Calculated properties

Al8C3N4 (R-3m, rhombohedral), Mg at the Al position (MgAl) (next to 3 C), substituted fraction x = 1/24 / r2SCAN+SOC (remark: doubtful: it includes the strain energy of another functional's geometry) / energy of substitution 3.07 eV
ordered In0.625Ga0.375Te (I4/mmm, tetragonal), neutral H interstitial (H_i), supercell size: 32 atoms, reference: pure elements / LDA (remark: doubtful: it includes the strain energy of another functional's geometry) / E_f 0.15 eV
BiTaO4 (P-1), Hf substituting for Ta (site 2 of 2), 1 in 4 / BLYP / net magnetic moment of the simulation cell (spin only) 0.925 Bohr magnetons / max. atomic spin moment ms 0.195 Bohr magnetons
Ca2YAu3 (C2/m, monoclinic) / mBEEF / DOS near EF (about ±0.4 eV) 0.574 states/eV per atom
Pd6Te5S (R32, rhombohedral) / r²SCAN / ρ 8.672 g/cm3 / average nearest-neighbor distance 2.720 angstrom / lattice constant a 7.104 angstrom / lattice parameter c 17.20 angstrom / average bond length from Te to its 6 closest atoms 2.784 angstrom / average bond length from S to its 6 closest atoms 2.693 angstrom
MgTiAuAg (F-43m), Li substituting for Ag, 1 in 8 / r²SCAN / energy of substitution -0.05 eV
PbTiAlSnO6 (Pm, monoclinic) / HSE06 / DOS near EF (about ±0.4 eV) 0.151 states/eV per atom
LaCo2As2 (I4/mmm, tetragonal), (101) slab, 11.2-Å-thick slab / PBEsol / net magnetization 0.17 μB/atom
Ge4Si7C (R3, rhombohedral), neutral Si monovacancy (VSi) (site 2 of 5), supercell size: 24 atoms, reference: pure elements / rev-vdW-DF2 (remark: doubtful: it includes the strain energy of another functional's geometry) / E_f 1.38 eV
CaPd4Al6 (P-6m2, hexagonal) / HSE06 / DOS near EF (about ±0.4 eV) 0.286 states/eV per atom
YFeGe2 (R-3m, rhombohedral), (11-20) slab, 4.0-Å-thick slab / PBEsol (remark: not the ground state) / surface energy per unit area 1.47 J/m^2
In5AlP4As2 (Pm, monoclinic), neutral As on the P site (AsP) (site 3 of 4), cell size N_atoms = 24 / r²SCAN / average outward displacement of the defect's nearest neighbors 0.058 angstrom / maximum host-atom displacement 0.068 angstrom
MgCd3Zn2O6 (R3, rhombohedral), Ag at the Cd position (AgCd), substituted fraction x = 1/12 / LDA / net magnetic moment of the simulation cell (spin only) 1 Bohr magnetons / max. atomic spin moment ms 0.316 Bohr magnetons
Zr5Al3N (P6_3/mcm, hexagonal), Ga at the Al position (GaAl), substituted fraction x = 1/12 / r²SCAN / lattice constant a 8.207 angstrom / lattice parameter c 5.661 angstrom / average distance from the impurity site to the 13 nearest atoms 3.095 angstrom / atomic volume change ΔΩ/Ω0 -0.169 %
RaAg2SiSe4 (I222, orthorhombic), (010) slab, 10.9-Å-thick slab / r²SCAN / E_vac − E_VBM 5.08 eV
CsNaMgCdSb2 (Cm, monoclinic) / WC / computed bandgap 0.25 eV
ZnNbF6 (P312, trigonal) / r²SCAN / DOS near EF (about ±0.4 eV) 0.968 states/eV per atom
Ba3In4Ge2 (C2/m, monoclinic), (010) slab, 4.8-Å-thick slab / HSE06 / DOS near EF (about ±0.2 eV) 0.693 states/eV per atom
ordered ScP0.5As0.5 (P6_3/mmc, hexagonal), neutral P monovacancy (VP), cell size N_atoms = 32 / r²SCAN / average outward displacement of the defect's nearest neighbors 0.054 angstrom / maximum host-atom displacement 0.054 angstrom
Hf3ZrS5Te3 (P3m1, trigonal), neutral Te on the S site (TeS) (site 1 of 5), cell size N_atoms = 48 / r2SCAN+D3(BJ) / average outward displacement of the defect's nearest neighbors 0.104 angstrom / maximum host-atom displacement 0.138 angstrom
HfTi4MoN6 (C2/m, monoclinic) / PBEsol / DOS near EF (about ±0.4 eV) 0.401 states/eV per atom
MgLaCoAl2 (P4/mmm, tetragonal), Cu at the Co position (CuCo), substituted fraction x = 1/8 / PBEsol / energy of substitution 1.10 eV
Cd3Zn5Se4Te4 (R3m), S substituting for Se (site 4 of 4), 1 in 12 / r²SCAN / computed largest energy gap near the Fermi level 0.487 eV / computed ε(lowest unoccupied) − ε(highest occupied) 0.487 eV
Ba2PtCu (R3m, rhombohedral), (11-20) slab, 6.7-Å-thick slab / HSE06 (remark: doubtful: it includes the strain energy of another functional's geometry) / surface energy per unit area 0.50 J/m^2